| Formula | System | Method | Remark | Result |
|---|---|---|---|---|
| melt-quenched amorphous InGaZnO4 (quench rate 270 K/ps) | O atom (bonded to 2 In, 1 Ga and 1 Zn at 1.85 to 2.57 Å), defect-free, quenched sample 6 | LAK on r2SCAN geometries | such values missed their lab check; a learned potential made the glass | quadrupole coupling C_Q of ¹⁷O 2.10 MHz |
| amorphous multicomponent oxide with In, Ga and Zn cations in a mole ratio of 4:2:3 | O atom (bonded to 1 Ga and 2 Zn at 1.81 to 1.94 Å), defect-free, quenched sample 5 | LAK on r2SCAN geometries | such values missed their lab check; a learned potential made the glass | quadrupole coupling C_Q of ¹⁷O 4.23 MHz |
| amorphous multicomponent oxide with In, Ga and Zn cations in a mole ratio of 1:3:6 | O atom (bonded to 1 In, 1 Ga and 2 Zn; 3.13 Å from the defect) at interstitial H (charge -1; as a hydroxyl; nearest metals Zn at 2.5 Å, Zn at 2.6 Å, Zn at 2.7 Å, Ga at 2.8 Å and Ga at 2.8 Å) | LAK on r2SCAN geometries | such values missed their lab check; a learned potential made the glass; metals trap two of the electrons, and in HSE06 such forms are almost never as stable as charge +1 | quadrupole coupling C_Q of ¹⁷O 3.15 MHz |
| amorphous multicomponent oxide with In, Ga and Zn cations in a mole ratio of 4:1:1 | O atom (bonded to 3 In and 1 Zn; 3.90 Å from the defect) at an O vacancy holding one H (charge +1; as H on metal; the missing O was bonded to 3 In and 1 Ga; nearest metals In at 2.2 Å, In at 2.2 Å, In at 2.3 Å, Ga at 2.4 Å and In at 3.1 Å) | r2SCAN | such values missed their lab check; a learned potential made the glass | quadrupole coupling C_Q of ¹⁷O 1.53 MHz; field-gradient asymmetry η 0.40 |
| amorphous multicomponent oxide with In, Ga and Zn cations in a mole ratio of 1:1:2 | O atom (bonded to 1 Ga and 3 Zn at 1.86 to 2.02 Å), defect-free, quenched sample 5 | HSE06 on r2SCAN geometries | such values missed their lab check; a learned potential made the glass | quadrupole coupling C_Q of ¹⁷O 3.05 MHz |
| amorphous multicomponent oxide with In, Ga and Zn cations in a mole ratio of 1:2:1 | O atom (bonded to 2 Ga at 1.79 to 1.81 Å), defect-free, quenched sample 4 | HSE06 on r2SCAN geometries | such values missed their lab check; a learned potential made the glass | quadrupole coupling C_Q of ¹⁷O -6.31 MHz |
| amorphous multicomponent oxide with In, Ga and Zn cations in a mole ratio of 3:1:2 | O atom (bonded to 2 In and 1 Zn; to 3 In and 1 Zn without the defect; 3.35 Å from the defect) at interstitial H (charge -1; as a hydroxyl; nearest metals Zn at 2.3 Å, Zn at 2.5 Å, In at 2.6 Å, In at 2.6 Å and In at 2.9 Å) | r2SCAN | such values missed their lab check; a learned potential made the glass; it may ionize in a larger cell; metals trap two of the electrons, and in HSE06 such forms are almost never as stable as charge +1 | quadrupole coupling C_Q of ¹⁷O 4.08 MHz; field-gradient asymmetry η 0.44 |
| amorphous multicomponent oxide with In, Ga and Zn cations in a mole ratio of 2:1:3 | O atom (neighbours Zn at 2.02 Å (which has 4 O), Zn at 2.04 Å (4 O), In at 2.12 Å (5 O), Zn at 2.21 Å (5 O); 2.69 Å from the defect) at an O vacancy (charge +2; the missing O was bonded to 2 In and 1 Zn; nearest metals Zn at 2.1 Å, In at 2.2 Å, In at 2.3 Å, In at 3.3 Å and Zn at 3.5 Å) | r2SCAN | such values missed their lab check; a learned potential made the glass | quadrupole coupling C_Q of ¹⁷O 1.43 MHz; field-gradient asymmetry η 0.18 |